{"compound": "tetragonal Cr2Co(110)", "space_group": "I4/mmm", "system": "t_film = 8.5 Å", "method": "DFT-r2SCAN", "DOS near EF (about ±0.2 eV) [states/eV per atom]": 1.046}
{"compound": "Y3Pt2Ga4", "space_group": "C2/m", "method": "DFT-PBEsol", "DOS near EF (about ±0.2 eV) [states/eV per atom]": 0.370}